Simulation summary

formula & space group & system & functional & result \\
\hline
cubic perovskite BaTiO$_3$ & - & under biaxial strain of -3% in the (110) plane & PBEsol & energy relative to the unstrained cell 29.97 meV/atom; mean in-plane stress, positive in tension -13.02 GPa \\
monoclinic NaNiO$_2$ & P2$_1$/c, no. 14 & under biaxial strain of +2% in the (001) plane & AM05 & magnetic moment 0.2 μB/atom \\